Simulation summary

Task: estimate the r²SCAN result for an Y_i[0] center in Y5ZrSb6 [C2/m] (pure-element reservoirs, 36-atom supercell).
Answer: formation enthalpy 2.96 eV

Task: estimate the r²SCAN+D3(BJ)-ATM result for ScPd(110) [Cmcm] (film 9.4 angstroms in thickness).
Answer: specific surface energy 1.70 J/m²

Q: What does r²SCAN+SOC give for L21 ScPt2In(110) (film 4.6 angstroms in thickness) (remark: doubtful)?
A: The density of states within about 0.2 eV of the Fermi energy is 0.533 states/eV per atom.

Task: estimate the r²SCAN result for Fe6CoPt [P4/mmm].
Answer: unit-cell parameter a 4.111 Å, c-axis length 5.799 Å, density ρ 9.981 g/cm^3, mean nearest-neighbor separation 2.496 Å and mean Co–neighbor distance (8 nearest neighbors) 2.476 Å

Q: What does HSE06 give for an O_B center in Mn5B2Ge [Fmmm] (1 in every 8 substituted) (remark: doubtful: the cell isn't fully relaxed)?
A: The density of states within about 0.4 eV of the Fermi energy is 0.370 states/eV per atom, the spin polarisation of the electronic states near the Fermi level is -33.16 %, the total spin moment per cell is 80.56 Bohr magnetons and the maximum spin magnetic moment on a single atom is 4.169 Bohr magnetons.

Q: What does TM give for HfTiZnGa [I-4m2] (remark: doubtful: it includes the strain energy of another functional's geometry)?
A: The formation energy from the elements is -0.38 eV atom⁻¹.

Task: estimate the HSEsol result for VZnCd2Ga3 [C2/m].
Answer: θD from elastic constants 338.6 K

Task: estimate the PET-OMat-S (machine-learned potential) result for Ga substituting for Si in Pd3Ni3GeSi2 [P31m] (1 in 6).
Answer: ΔE_sub 0.31 eV